With r2SCAN with HSE06 band edges, we obtain for a Ta substitutional on Sc (Ta_Sc) in monoclinic ScAl₇N₈ (space group Cm, monoclinic) (chemically ordered alloy) a highest thermodynamically stable charge state of 2 e and a minimum stable charge state of -1 e.
With DD-RSH-CAM, we obtain for a Zn substitutional on Si (Zn_Si) in zincblende GeSi (remark: a further charge may be stable) a highest thermodynamically stable charge state of 0.00 e and a minimum stable charge state of -2 e.
With r2SCAN with HSE06 band edges, we obtain for a Co substitutional on Cu (Co_Cu) in cubic Cu₂O (dicopper oxide) (space group Pn-3m, cubic) (remark: this method missed its lab check) a highest thermodynamically stable charge state of 1 e and a minimum stable charge state of 0.00 e.
Calculations on an interstitial As atom (Asᵢ) in rhombohedral bismuth(III) telluride (space group R-3m, rhombohedral) with DD-RSH-CAM (remark: a lower state may be missing; a further charge may be stable; this method missed its lab check) yield a highest thermodynamically stable charge state of 3 e and a minimum stable charge state of -1 e.
With r2SCAN+rVV10 with HSE06 band edges, we obtain for an interstitial P atom (Pᵢ) in cubic In₃AlAs₄ (space group P-43m, cubic) (chemically ordered alloy) (remark: a lower state may be missing) a highest thermodynamically stable charge state of 1 e and a minimum stable charge state of 0.00 e.
With HSE06, we obtain for a B substitutional on P (B_P) in zincblende aluminium phosphide (space group F-43m, cubic) (remark: a further charge may be stable) a highest thermodynamically stable charge state of 0.00 e and a minimum stable charge state of -2 e.
Calculations on Si on In's site in zinc-blende InSb (space group F-43m) with DD-RSH-CAM (remark: this method missed its lab check) yield a highest thermodynamically stable charge state of 1 e and a minimum stable charge state of 0.00 e.
Calculations on B on O's site in HfZrO4 (space group P-1) (an ordered alloy, on the 2i site with 1 Hf + 2 Zr + 1 O neighbours at a mean 2.20 Å) with DD-RSH-CAM (remark: a further charge may be stable) yield a highest thermodynamically stable charge state of 5 e and a minimum stable charge state of -3 e.